{"formula": "Sr3La4", "sg": "Cm, No. 8", "xc": "DFT-PBEsol", "length of lattice vector a [angstrom]": 6.607, "lattice constant b [angstrom]": 3.819, "c-axis length [angstrom]": 22.50, "crystal density [g/cm3]": 4.812, "average nearest-neighbor distance [angstrom]": 3.734, "mean La–neighbor distance (12 nearest neighbors) [angstrom]": 3.802}
{"formula": "Cs2HgS2", "sg": "Pbam", "xc": "DFT-PBEsol", "calculated band gap E_g [eV]": 2.23}
{"formula": "Ti3CN2", "sg": "I4/mmm, No. 139", "case": "(001) surface plane, 6.4 Å thin film", "xc": "DFT-r2SCAN", "work function φ [eV]": 2.87}
{"formula": "FeNiGeSi", "sg": "P21, No. 4", "case": "(100) surface plane, 13.6 Å thin film", "xc": "DFT-PBE", "remark": "doubtful", "average nearest-neighbor distance [angstrom]": 2.355, "geometric slab thickness excluding atomic radii [angstrom]": 12.24, "min. internuclear distance [angstrom]": 2.308}
{"formula": "PdPTe", "sg": "Cm, No. 8", "case": "(010) surface plane, 3.6 Å thin film", "xc": "DFT-PBEsol", "density of electronic states g(E) within roughly 0.2 eV on either side of the Fermi level [states/eV per atom]": 0.409}
{"formula": "Pb2SeTe", "sg": "P-1, No. 2", "case": "(001) surface plane, 14.5 Å thin film", "xc": "DFT-PBEsol", "electron affinity [eV]": 3.63}
{"formula": "Ga2PAs", "sg": "Pmn21, No. 31", "case": "(100) surface plane, 4.0 Å thin film", "xc": "MS2", "electron affinity [eV]": 3.75}
{"formula": "NbWSe4", "sg": "C2/m, No. 12", "xc": "PBE+D3(BJ)", "E_f [eV/atom]": -0.70}
{"formula": "ScAlO3", "sg": "R32", "experiment": "ScAlO3 (orthorhombic perovskite, Pnma): bulk modulus = 218 GPa (298 K)", "xc": "SevenNet-l3i5+D3(BJ) (machine-learned potential)", "bulk elastic modulus [GPa]": 204}
{"formula": "CuCrSe2", "sg": "R3m", "case": "(11-20) surface, 7.3 Å film", "xc": "DFT (LDA)", "work function φ [eV]": 4.87}
{"formula": "CsCl-type RbI", "sg": "Pm-3m, No. 221", "case": "(110) surface plane, 18.5 Å thin film", "experiment": "RbI (Fm-3m): electron affinity = 1.2 eV", "xc": "DFT-HSE06", "electron affinity [eV]": 1.41}
{"formula": "SnGeO4", "sg": "P21/c, No. 14", "case": "(001) surface plane, 5.0 Å thin film", "xc": "HSE06@PBE", "calculated lowest direct band-gap energy E_dir [eV]": 2.372}